According to r²SCAN, Na5BaHg2 (space group Immm) has a density of 4.01 g/cm³, an energy above competing phases of 8 meV/atom, a cohesive energy of 1.26 eV/atom and a states at Fermi level of 0.46 per eV per atom.
According to r²SCAN, LiGe3SbTe5 (space group R3m) has a formation energy of -0.2 eV/atom.
At the r2SCAN+DMFT at 600 K with a fixed double counting, paramagnetic level, XA-type Fe2CoSi shows a paramagnet's gap by DMFT of 0.0 eV, a largest instantaneous local moment along one axis by DMFT of 2.61 μB and a paramagnet's largest lasting local moment along one axis by DMFT of 2.30 μB.
At the r²SCAN level, a (01-18)-oriented surface of TiNb2C2 (space group R-3m) shows a work function of 3.7 eV.